DFT results

| Formula | Space group | Functional | Remark | Result |
|---|---|---|---|---|
| CaAlGeH | P3m1 | r2SCAN+D3(BJ) | - | atomic volume 17.5 Å^3/atom |
| Hf₂InGa | P4/mmm | HSE06 | doubtful | Fermi-surface average of vF 6.039 10⁵ m/s |